First-principles data

Within SOGGA, ordered BaCoSi0.75Ge0.25 (I4mm, #107) (remark: doubtful: it includes the strain energy of another functional's geometry) is found to have an energy of mixing ΔE_mix (reference states: BaCoSi and BaCoGe, both in space group P4/nmm) of 0.356 meV atom⁻¹.